Computed values

Q: What does DFT (PBEsol) give for SnLiRbCl6 (#149)?
A: The volume is 29.5 Å³ per atom.

Q: What does HSE06 hybrid DFT give for Tl2PdHgCl6 (C2/m)?
A: The volume is 31.4 Å³ per atom.